Crystal, Symmetry, Theory, Remark, Result
tetragonal Fr2NbOCl5, #107, r2SCAN+rVV10, -, nearest neighbours (Nb–O) 1.72 Å; nearest neighbours (Nb–Cl) 2.42 Å; nearest neighbours (Fr–Cl) 3.55 Å
monoclinic K3TlCl6, #14, r2SCAN+rVV10, -, electron mass (along b) 1.6 m_e; electron mass (at 11° from c) 1.9 m_e; electron mass (at 11° from the normal to the bc plane) 2.3 m_e
triclinic BiXeF9, #2, r2SCAN+rVV10, -, elastic constant (C11) 28.9 GPa; elastic constant (C12) 16.1 GPa; elastic constant (C13) 11.4 GPa; elastic constant (C22) 40.9 GPa; elastic constant (C23) 8.1 GPa; elastic constant (C33) 35.3 GPa
orthorhombic TiNbGaAl, #47, DFT-r2SCAN, -, field gradient Vzz (Al) -3.21 ×10²¹ V/m²; field gradient's asymmetry (Al) 0.16; quadrupole coupling size (Al) 11.4 MHz; highest NQR line (Al) 3.40 MHz
orthorhombic Pr2TmCuS5, #36, DFT-r2SCAN, 4f levels left out, energy above hull 4 meV/atom; density 5.81 g/cm³
monoclinic Sr4Ga2O7, #14, DFT-r2SCAN, -, hydrostatic bulk modulus 72.8 GPa
monoclinic Y6Mg2C, #12, DFT-r2SCAN, -, "electrons per atom (filled shells, Y 4d) 2.1; band centre from the Fermi level (filled shells, Y 4d) -1.20 eV; electrons per atom (filled shells, C 2p) 3.4; band centre from the Fermi level (filled shells, C 2p) -2.61 eV"
Sr2Ca3Bi4, P21/c, r2SCAN+rVV10 shifted to the HSE06 gap, -, refractive index at 589 nm (nearly perpendicular to the bc plane) 4.15; refractive index at 589 nm (at 7° from c) 4.51; refractive index at 589 nm (along b) 4.58